{"formula": "lithium thiophosphate (Li3PS4)", "sg": "I-42m", "xc": "DFT (r2SCAN)", "energy of formation [eV/atom]": -1.1}
{"formula": "AgAuSiSe3", "sg": "Cc", "xc": "perturbation theory (r2SCAN)", "electronic permittivity, as AMSET was given it": 7.8}
{"formula": "A15 triniobium aluminide", "xc": "DFT (r2SCAN)", "net moment [μB/atom]": 0.0}
{"formula": "HgCd3GeTe6", "sg": "P-421m", "xc": "hybrid DFT (HSE06)", "computed band gap [eV]": 1.4}
{"formula": "K2HgSnTe4", "sg": "I-4", "xc": "hybrid DFT (HSE06)", "computed least direct gap [eV]": 1.48}
{"formula": "Pt7Ga", "sg": "Fm-3m", "xc": "DFT (r2SCAN)", "density [g/cm³]": 19.67, "energy above competing phases [meV/atom]": 14, "cohesive energy [eV/atom]": 5.55, "states at Fermi level [per eV per atom]": 1.25}
{"formula": "MgPdS2", "sg": "C2/m", "case": "gap: HSE06, wavelength: 193, period: 100, width: 30, height: 150", "xc": "Meep, on r2SCAN with the gap of HSE06", "wire-grid extinction ratio at 193 nm [dB]": 32.5, "wire-grid transmittance at 193 nm [%]": 27}
{"formula": "KAsTeS", "sg": "Cc", "xc": "at 0 K, r2SCAN+rVV10", "largest clamped Pockels coefficient r [pm/V]": 16.77, "largest clamped n³r [pm/V]": 480.0, "clamped n³r over the permittivity along the field in the best direction [pm/V]": 39.50}
{"formula": "Zr4InB7", "sg": "P-3m1", "xc": "DFT-PBEsol", "density [g/cm³]": 6.61, "states at Fermi level [per eV per atom]": 0.30}
{"formula": "MgGeTeO6", "sg": "P42nm", "xc": "DFT (r2SCAN)", "bulk modulus [GPa]": 198}
{"formula": "Y3MgN", "sg": "Pm-3m", "xc": "DFT (r2SCAN)", "ratio of the second-greatest to the greatest of the three principal plasma energies": 1, "share of sunlight that a flat surface absorbs [%]": 55, "transmittance of daylight through a film 200 nm thick [%]": 0.00, "plasmonic quality −ε1/ε2 at 555 nm": 0.00, "reflectance at 555 nm [%]": 47, "contrast of the reflectance between polarisations at 555 nm [points]": 0}
{"formula": "Sb2S5", "sg": "Ama2", "xc": "r2SCAN+rVV10", "volume [Å³/atom]": 27}